Simulation summary

The etch step SF4(g) → F (on 2 Sr) + F (on 3 Sr and 1 Ti) + SF2 (on 2 O and 2 Sr), with the surface's Ti-O, Sr-O and Sr-O parted (SF4 breaking its S-F bond) on SrTiO3(001) (tetragonal phase, SrO termination, no adsorbates) (1.21 nm² cell) was studied in r2SCAN+rVV10 (remark: the saddle covers only a later part of the step), where its transition-state Bader charge of the reacting Sr atom equals 1.66 e, its transition-state Bader charge of the reacting O atom equals -1.37 e, its transition-state Bader charge of the reacting S atom equals 2.24 e and its transition-state Bader charge of the reacting F atom equals -0.71 e.